DFT results

Calculations on disodium molybdate (Na2MoO4) (Fd-3m, No. 227) with DFT (r2SCAN) yield a nearest-neighbour bond length d(Mo–O) of 1.77 Å and a nearest-neighbour bond length d(Na–O) of 2.38 Å.
Calculations on cubic double perovskite strontium zinc tungstate with DFT (r2SCAN) yield a nearest-neighbour bond length d(W–O) of 1.91 Å, a nearest-neighbour bond length d(Zn–O) of 2.06 Å and a nearest-neighbour bond length d(Sr–O) of 2.81 Å.
Calculations on ThFe2SiC (Cmcm, No. 63) with DFT (r2SCAN) yield a nearest-neighbour bond length d(Fe–C) of 1.89 Å, a nearest-neighbour bond length d(Fe–Si) of 2.44 Å and a nearest-neighbour bond length d(Th–C) of 2.65 Å.
With DFT (r2SCAN), we obtain for thallium(I) hexafluoroarsenate (TlAsF6) (R-3, No. 148) a nearest-neighbour bond length d(As–F) of 1.74 Å and a nearest-neighbour bond length d(Tl–F) of 2.97 Å.